Computed values

Within optB88-vdW, TaNbVW9 (space group Imm2) (remark: doubtful: it includes the strain energy of another functional's geometry) is found to have a NbV2W9–Ta2NbW9 mixing energy (Immm endmembers as reference) of 3.170 meV per atom.